Calculated properties

Ta_i at the 90° Shockley partial in silicon (space group Fd-3m, No. 227) (Burgers vector 1/6⟨112⟩, line along ⟨110⟩, glide plane (111), core structure: glide set, with the single-period reconstruction, one defect per 15.4 Å of line) was studied in HSE06 on r2SCAN geometries (remark: the same calculation in r2SCAN missed its lab check; the clean core has a lower form, which was corrected for), where its binding energy to the dislocation (positive = attractive) at a Fermi level 0.1 eV above the VBM equals 0.73 eV and its binding energy to the dislocation (positive = attractive) at a Fermi level 0.98 eV above the VBM equals 1.01 eV.

N_i at the 90° Si-core Shockley partial in the basal plane of silicon carbide (space group P63mc, No. 186) (4H polytype, Burgers vector 1/3⟨1-100⟩, line along ⟨11-20⟩, glide plane (0001), core structure: glide set, with the single-period reconstruction, one defect per 12.3 Å of line) was studied in DFT (r2SCAN) (remark: this method missed its lab check in Si), where its binding energy to the dislocation (positive = attractive) at a Fermi level 0.51 eV above the VBM equals 4.12 eV and its binding energy to the dislocation (positive = attractive) at a Fermi level 2.07 eV above the VBM equals 3.79 eV.

Hf_Au at the 60° 1/2⟨110⟩ dislocation in gold (space group Fm-3m, No. 225) (1/2⟨110⟩(111) slip system, dislocation line along ⟨110⟩, one defect every 8.7 Å along the dislocation) was studied in DFT-PBEsol (remark: the same calculation in r2SCAN missed its lab check in other metals; only the best place tried, as it's hardly bound or is repelled), where its binding energy to the dislocation (positive = attractive) equals 0.02 eV.

C_As substitutional defect at a 90° Shockley partial with B core in boron arsenide (space group F-43m, No. 216) (Burgers vector 1/6⟨112⟩, line along ⟨110⟩, glide plane (111), core structure: glide set, with the double-period reconstruction, one defect per 13.5 Å of line) was studied in dielectric-dependent r2SCAN hybrid on r2SCAN geometries (remark: the same calculation in r2SCAN missed its lab check in Si; includes the potential of a charged line, which depends on the cell), where its segregation energy to the dislocation for charge state -1, sign chosen so that positive means attraction equals 0.39 eV.

Pt_Nb at the 1/2⟨111⟩ edge dislocation in niobium (space group Im-3m, No. 229) (1/2⟨111⟩(110) slip system, dislocation line along ⟨112⟩, one defect every 8.0 Å along the dislocation) was studied in r2SCAN on PBEsol geometries (remark: this method missed its lab check in other metals), where its binding energy to the dislocation (positive = attractive) equals 0.05 eV.

Within DFT (r2SCAN), interstitial Li at the threading screw (c-type) dislocation in aluminum nitride (space group P63mc, No. 186) (Burgers vector b = [0001], ξ ∥ [0001], most stable core structure found, defect spacing of 10.0 Å along the dislocation line) (remark: this method missed its lab check in Si; the core shifts or is rebuilt, so it depends on the defects' spacing) is found to have a segregation energy to the dislocation for charge state +1, sign chosen so that positive means attraction of 2.72 eV.

Within r2SCAN on PBEsol geometries, the Cl interstitial at a ⟨100⟩ edge dislocation in tungsten (space group Im-3m, No. 229) (dislocation with b = ⟨100⟩ lying along ⟨011⟩ in the (011) slip plane, defect–image distance 8.9 Å along the line) (remark: this method missed its lab check) is found to have a binding energy to the dislocation (positive = attractive) of 8.04 eV.

Si_In at the P core of the perfect 60° dislocation in indium phosphide (space group F-43m, No. 216) (Burgers vector 1/2⟨110⟩, line along ⟨110⟩, glide plane (111), core structure: glide set, with a 5/7 ring and a single period, one defect per 16.7 Å of line) was studied in HSE06 on r2SCAN geometries (remark: the same calculation in r2SCAN missed its lab check in Si; includes the potential of a charged line, which depends on the cell), where its binding energy to the dislocation (positive = attractive) at a Fermi level 0.81 eV above the VBM equals 0.86 eV and its binding energy to the dislocation (positive = attractive) at a Fermi level 1.2 eV above the VBM equals 0.86 eV.

Germanium on the arsenic sublattice at the As-core Lomer dislocation in gallium arsenide (space group F-43m, No. 216) (Burgers vector 1/2⟨110⟩, line along ⟨110⟩, glide plane (001), core structure: 5/7 ring, one defect per 16.0 Å of line) was studied in dielectric-dependent r2SCAN hybrid on r2SCAN geometries (remark: the same calculation in r2SCAN missed its lab check in Si; includes the potential of a charged line, which depends on the cell; the crystal between the cell's cores is strongly sheared), where its segregation energy to the dislocation for charge state -1, sign chosen so that positive means attraction equals 0.78 eV.

Within DFT (r2SCAN), interstitial Mg atom at an edge-type threading dislocation (a-type) in gallium nitride (space group P63mc, No. 186) (Burgers vector 1/3⟨11-20⟩, line along [0001], glide plane (1-100), core structure: 8 ring, one defect per 10.4 Å of line) (remark: this method missed its lab check in Si; the clean core has a lower form, which was corrected for; the core shifts or is rebuilt, so it depends on the defects' spacing) is found to have a binding energy to the dislocation (positive = attractive) at a Fermi level 2.03 eV above the VBM of 6.41 eV.

Within HSE06 on r2SCAN geometries, As_Ga substitutional defect at a 30° Shockley partial with P core in gallium phosphide (space group F-43m, No. 216) (Burgers vector 1/6⟨112⟩, line along ⟨110⟩, glide plane (111), core structure: glide set, with its core atoms paired along the line, one defect per 15.4 Å of line) (remark: the same calculation in r2SCAN missed its lab check in Si) is found to have a binding energy to the dislocation (positive = attractive) at a Fermi level 0.36 eV above the VBM of 0.03 eV and a binding energy to the dislocation (positive = attractive) at a Fermi level 1.34 eV above the VBM of 1.30 eV.

Within dielectric-dependent r2SCAN hybrid on r2SCAN geometries, interstitial C at the 90° Shockley partial in Ge (space group Fd-3m) (Burgers vector 1/6⟨112⟩, line along ⟨110⟩, glide plane (111), core structure: glide set, with the double-period reconstruction, one defect per 16.1 Å of line) (remark: the same calculation in r2SCAN missed its lab check in Si; the core shifts or is rebuilt, so it depends on the defects' spacing; an electronic state is unsure) is found to have a segregation energy to the dislocation for charge state 0, sign chosen so that positive means attraction of 2.09 eV.

Sn substituting for Zn at an a-type threading edge dislocation (TED) in zinc oxide (space group P63mc, No. 186) (Burgers vector 1/3⟨11-20⟩, line along [0001], glide plane (1-100), core structure: 8 ring, one defect per 10.4 Å of line) was studied in HSE06 on r2SCAN geometries (remark: the same calculation in r2SCAN missed its lab check in Si), where its segregation energy to the dislocation for charge state +2, sign chosen so that positive means attraction equals 1.14 eV.

Zn_Ga substitutional defect at a 30° Shockley partial with Sb core in gallium antimonide (space group F-43m, No. 216) (Burgers vector 1/6⟨112⟩, line along ⟨110⟩, glide plane (111), core structure: glide set, with its core atoms paired along the line, one defect per 17.3 Å of line) was studied in DFT (r2SCAN) (remark: this method missed its lab check in Si; includes the potential of a charged line, which depends on the cell), where its segregation energy to the dislocation for charge state -1, sign chosen so that positive means attraction equals 0.26 eV.

Ge on C's site at the perfect 60° dislocation in C (space group Fd-3m) (Burgers vector 1/2⟨110⟩, line along ⟨110⟩, glide plane (111), core structure: glide set, with a 5/7 ring and its core atoms paired along the line, one defect per 10.1 Å of line) was studied in HSE06 on r2SCAN geometries (remark: the same calculation in r2SCAN missed its lab check in Si), where its binding energy to the dislocation (positive = attractive) at a Fermi level 0.05 eV above the VBM equals 4.97 eV and its binding energy to the dislocation (positive = attractive) at a Fermi level 4.3 eV above the VBM equals 5.77 eV.

Within DFT (r2SCAN), Be_Al at the Al core of the 30° Shockley partial dislocation in aluminum antimonide (space group F-43m, No. 216) (Burgers vector 1/6⟨112⟩, line along ⟨110⟩, glide plane (111), core structure: glide set, with its core atoms paired along the line, one defect per 17.5 Å of line) (remark: this method missed its lab check in Si; includes the potential of a charged line, which depends on the cell) is found to have a binding energy to the dislocation (positive = attractive) at a Fermi level 0.14 eV above the VBM of 0.85 eV and a binding energy to the dislocation (positive = attractive) at a Fermi level 1 eV above the VBM of -0.11 eV.